Simulation summary

At the GGA-PBEsol level, substitutional phosphorus on the carbon site (site 1 of 3) in Ti4NbAl2C3 (space group R3m) (substituted fraction x = 1/12) shows a lattice constant a of 3.083 Å, a unit-cell edge length c of 48.58 Å, an average distance from the dopant site to its 6 nearest neighbors of 2.286 Å and a volumetric strain based on volume per atom of 2.126 %.
According to PBE+D3(BJ), a nanosheet of KYF2I2 (space group R3m) (3L) has an energy of cleavage of 0.80 J/m2.
According to GGA-PBEsol, the (001) surface of Rh (space group Fm-3m) (3.8 Å film) has an electron work function of 5.29 eV. As measured, Rh (fcc, Fm-3m) has a work function of 4.8 eV (photoelectric).
According to PBE+D3(BJ), substitutional aluminum on the germanium site in lithium metagermanate (space group Cmc2_1) (substituted fraction x = 1/6) has a total magnetization of the cell of 0.999 μ_B and a maximum spin magnetic moment on a single atom of 0.338 μ_B.